Computed values

| Compound | Symmetry | System | Theory | Electron affinity (EA) [eV] |
|---|---|---|---|---|
| La2LuScO6 | No. 187 | (11-20) facet, 5.6 Å film | r2SCAN | 1.40 |